First-principles data

Compound  Symmetry  Case  Theory  Remark  Result
amorphous In-Ga-Zn oxide (In:Ga:Zn = 4:2:3)  -  In atom (bonded to 5 O and 1 H; to 5 O without the defect; 1.95 Å from the defect) at interstitial H (charge -1; as H on metal; nearest metals Zn at 1.7 Å, In at 2.0 Å, Ga at 2.5 Å, Zn at 3.0 Å and In at 3.1 Å)  HSE06 on r2SCAN geometries  such values missed their lab check, which had only other elements; a learned potential made the glass; usually not the lowest form at this charge; includes a lasting rearrangement of the glass  quadrupole coupling C_Q of ¹¹⁵In 294 MHz
palladium monosilicide  Pnma  hop of a host Si atom into an adjacent Si vacancy, 3.54 Å jump with fractional vector -0.5, 0, 0.36  PBEsol  not checked against measurements  energy barrier 1.63 eV
OH-terminated amorphous HfO2 (6.7 OH nm⁻²)  -  C atom (bonded to 2 O and C) of intact adsorbed tBuCOOH, coverage 0.84 per nm²  r2SCAN+rVV10  one small patch, and a learned potential made the glass; at best metastable, as a reacted form is lower  shortest bond length C-O 1.24 Å; longest bond length C-O 1.30 Å; bond length C-C 1.52 Å; height above the adsorbate-free surface's top heavy atom -0.7 Å
atomic H adsorbed on Mo(110) precovered with 8.0 O per nm²  -  1.12 nm² cell  RPBE//rev-vdW-DF2  the same calculation in rev-vdW-DF2 missed its lab check on clean surfaces  formation energy (against H2(g)) -0.29 eV; change in adsorption energy from the clean surface (positive if weaker) 0.29 eV
Al-adatom-stabilized clean AlN(000-1)-(2×2) surface  -  neutral Ga atom on Al's site, 1.00 nm² cell  r2SCAN+rVV10  -  mean length of the Ga atom's bonds to the host (in an adatom's place) 1.95 Å; mean length of the Ga atom's bonds to the host (in the second atomic layer) 2.01 Å; mean length of the Ga atom's bonds to the host (in the fourth atomic layer) 1.94 Å; mean length of the Ga atom's bonds to the host (in the sixth atomic layer) 1.94 Å
gas-phase dissociative ionization e⁻ + GaMe2(OSiMe3) → GaMe2⁺ + OSiMe3 + 2 e⁻  -  -  PBE0-D3(BJ)//ωB97X-D3(BJ)  not checked against measurements  thermochemical threshold energy at 0 K 10.58 eV
Te on S's site in free-standing monolayer 1T-PtS2  -  -  dielectric-dependent range-separated hybrid r2SCAN  the defect holds the carrier little better than the perfect sheet does; a charge is only barely stable; such values missed their lab check  transition level above valence band (0/-1) 3.02 eV; transition level below conduction band (0/-1) 0.14 eV; transition level relative to the vacuum level (0/-1) -4.24 eV
the gas-phase reaction cyclo[C(CH2CH3)(SiI3)CHCHCHCH] → cyclo[CHCHCHCHCI(CH2CH3)] + SiI2  -  -  r2SCAN+rVV10//PBE0-D3(BJ)  not checked against measurements  reaction enthalpy at 298 K 278.8 kJ/mol
gaseous SiCl(OMe)  -  name: chloro(methoxo)silicon  ωB97M-V//ωB97X-D3(BJ)  -  Si 3p share of the extra electron's orbital in the relaxed anion 86 %; Cl 3p share of the extra electron's orbital in the relaxed anion 5 %; root-mean-square radius of the extra electron's orbital in the relaxed anion 2.1 Å
zinc-blende silicon carbide  -  C-site Al  r2SCAN with HSE06 band edges  a charge may not be stable; this method missed its lab check  transition level above valence band (+2/+1) 1.02 eV; transition level below conduction band (+2/+1) 1.20 eV
amorphous multicomponent oxide with In, Ga and Zn cations in a mole ratio of 1:3:6  -  O atom (bonded to 1 Ga and 3 Zn; 3.96 Å from the defect) at an O vacancy (charge 0; the missing O was bonded to 1 In, 1 Ga and 1 Zn; nearest metals Ga at 1.7 Å, In at 1.8 Å, Zn at 2.5 Å, Zn at 3.3 Å and Zn at 3.5 Å)  r2SCAN  not checked against measurements; a learned potential made the glass; with the core hole its sign may differ  initial-state O 1s binding-energy shift (relative to its element's mean in the defect-free film) 0.56 eV; initial-state O 1s binding-energy shift (relative to the same atom without the defect) 0.19 eV
a-HfO2-coated a-SiO2  -  interstitial H (charge -1; 3.0 Å into the amorphous SiO2 from the interface; nearest its centre are H at 0.0 Å, Si at 1.5 Å and O at 2.4 Å) in a stack  PBEsol on HSE06 geometries  atoms' shifts narrowly missed their lab check; one small model of the interface; includes a wider rearrangement of the stack  initial-state Hf 4f binding-energy shift caused by the defect (one atom 3.7 Å from the defect's centre) 0.03 eV; initial-state Si 2p binding-energy shift caused by the defect (one atom 3.8 Å from the defect's centre) 0.43 eV; initial-state O 1s binding-energy shift caused by the defect (one atom 3.8 Å from the defect's centre) -0.07 eV; initial-state O 1s binding-energy shift caused by the defect (one atom 3.9 Å from the defect's centre) -0.02 eV